rhombohedral MnRuIrGa in R3m, No. 160 by DFT-r2SCAN → net spin moment 0.00 μB/atom
orthorhombic In2GaP3 in Immm, No. 71 by SCAN → electronic density of states near the Fermi level (within about 0.2 eV) 0.517 states/eV per atom
cubic Ta in Fm-3m, No. 225 by DFT (LDA) → electronic density of states near the Fermi level (within about 0.2 eV) 1.255 states/eV per atom, average band velocity magnitude at E_F 5.579 10⁵ m/s
CrPt4Ni3 in I4/mmm, -3.6% uniaxial strain along [001] by DFT-HSE06 → net spin moment 0.94 μB/atom
trigonal CaSnCl6 in P312, No. 149 by DFT-r2SCAN → c33 49.52 GPa, c44 18.32 GPa, ν (Hill average) 0.291, longitudinal acoustic velocity (polycrystalline average) 3.909 km/s, transverse elastic wave velocity in the polycrystal 2.123 km/s, Debye temperature (elastic) 236.9 K
tetragonal CoNiCuAl in P4mm, No. 99 by DFT-PBEsol → density 7.518 g/cm3, avg. NN distance r_NN 2.440 Å, a 2.856 Å, length of lattice vector c 5.638 Å, ⟨d_NN⟩ (Co site, 14-fold coordination) 2.615 Å
monoclinic Ta2Mo4C3 in Cm, No. 8 by N12 (remark: doubtful: it includes the strain energy of another functional's geometry) → ΔE_f -0.37 eV atom⁻¹
tetragonal UOsGa5 in P4/mmm, No. 123 by DFT-HSE06 → maximum local spin moment 2.257 μ_B
orthorhombic AgPSe in Pnma, No. 62, +1.6% equibiaxial strain in (001) by DFT-HSE06 → electronic density of states near the Fermi level (within about 0.4 eV) 0.071 states/eV per atom
tetragonal Pt4NiCu3 in P4/mmm, No. 123, [100] axis strained uniaxially by +1.5% by DFT-HSE06 → net spin moment 0.21 μB/atom
monoclinic ZrSn2S4Se2 in C2/m, No. 12 by HSE06+D3 → mean atomic volume 24.4 Å^3/atom
HgInSb in C2/m by DFT-PBEsol → electronic density of states near the Fermi level (within about 0.2 eV) 0.361 states/eV per atom